{"formula": "KMg2Fe3S7", "sg": "R3m", "xc": "r2SCAN", "net magnetization after relaxing the spin orientations [T]": 0.00, "net magnetic moment per magnetic atom with unconstrained spin directions [μB]": 0.00}